formula & symmetry & method & remark & result \\
\hline
Ti$_{3}$SeS$_{5}$ & R3 & rev-vdW-DF2 & doubtful: it includes the strain energy of another functional's geometry & ΔE$_{f}$ -1.41 eV atom⁻¹ \\
CaSr$_{2}$Se$_{3}$ & P$\bar{3}$m1 & DFT (PBEsol) & - & θ$_{D}$ from the mean sound velocity 284.6 K \\